Calculated properties

Hf₂ON₂ (P3̄m1) by GGA-PBE -> calculated minimum direct band gap 2.09 eV